{"formula": "TiNb4Mo3", "sg": "R-3m", "xc": "r²SCAN", "magnetization M [μB/atom]": 0.0}
{"formula": "Ni3Sb2Te2", "sg": "Cm", "xc": "r²SCAN", "magnetization M [μB/atom]": 0.0}
{"formula": "Cr₂Rh₄C", "sg": "P3̄m1", "xc": "r²SCAN", "magnetization M [μB/atom]": 0.0}
{"formula": "Y3HgTe2", "sg": "P-3m1", "xc": "r2SCAN+rVV10", "magnetization M [μB/atom]": 0.0}
{"formula": "USb₂O₆", "sg": "C2/m", "xc": "r2SCAN+rVV10", "magnetization M [μB/atom]": 0.0}
{"formula": "Pr5Pb2Bi2", "sg": "Cmce", "xc": "r²SCAN", "remark": "4f moments left out; the magnetic order is undecided", "magnetization M [μB/atom]": 0.1}
{"formula": "Rh3Se8", "sg": "R-3", "xc": "r2SCAN+rVV10", "magnetization M [μB/atom]": 0.0}
{"formula": "GdCo₂Ga", "sg": "Pmma", "xc": "r²SCAN", "remark": "the magnetic order is undecided", "magnetization M [μB/atom]": 1.1}
{"formula": "KGeIO₆", "sg": "P312", "xc": "r²SCAN", "magnetization M [μB/atom]": 0.0}
{"formula": "PtTa₁₁N₁₂", "sg": "R32", "xc": "r²SCAN", "magnetization M [μB/atom]": 0.0}
{"formula": "Ba₄BiAsO", "sg": "I4mm", "xc": "r2SCAN+rVV10", "magnetization M [μB/atom]": 0.0}
{"formula": "SbSeI", "sg": "Pnma", "xc": "r2SCAN+rVV10", "magnetization M [μB/atom]": 0.0}